{"compound": "layered hexagonal (held flat) GaN with Ca on 12.5% of the cation sites and Sn on 12.5% of the cation sites", "system": "stress-free, one quasi-random Ga36Ca6Sn6N48 cell", "method": "HSE06 on r²SCAN+rVV10 geometries", "remark": "not checked against measurements", "energy relative to the wurtzite phase [meV per formula unit]": 356.5}
{"compound": "Mg/Sn co-doped rocksalt AlN with 16.7% Mg and 16.7% Sn on the cation sites", "system": "σ = 0, single SQS configuration, Al32Mg8Sn8N48", "method": "LDA", "remark": "the same calculation in r2SCAN+rVV10 missed its lab check", "energy relative to the wurtzite phase [meV per formula unit]": 204.8}